## the product complex of the gas-phase abstraction ReCl5 + CH3 → ReCl4 + CH3Cl, quartet
ωB97X-D3(BJ) results
Re-Cl distance (bond that the reaction breaks): 2.54 Å
Re-Cl Mayer bond order (bond that the reaction breaks): 0.42
C-Cl distance (bond that the reaction forms): 1.79 Å
C-Cl Mayer bond order (bond that the reaction forms): 0.90